r²SCAN predicts that an O atom (bonded to 3 In; 2.25 Å from the defect) at an O vacancy (charge +2; the missing O was bonded to 3 In and 1 Ga; nearest metals In at 2.0 Å, In at 2.2 Å, Ga at 2.8 Å, In at 2.8 Å and In at 3.5 Å) in amorphous InGaZnO4 (cooled at 270 K/ps) (remark: such values missed their lab check; a learned potential made the glass; the structure isn't a minimum in HSE06; includes a lasting rearrangement of the glass) has a quadrupole coupling C_Q of ¹⁷O of 5.63 MHz and a field-gradient asymmetry η of 0.65.